compound & space group & case & method & remark & result \\
\hline
ZrPd2Si2 & I4/mmm & (116) face & r²SCAN & - & surface energy σ 1.57 J m-2 \\
Rh2Cd2B & Cmcm & - & r²SCAN & another defect is cheaper & formation energy of the most stable exchange antisite pair 1.42 eV \\
ScHf5N4 & C2/m & - & r²SCAN & - & G-modulus 118 GPa; E-modulus 297 GPa \\
Cd3ClF5 & P2/m & - & HSE & - & theoretical bandgap energy 4.22 eV \\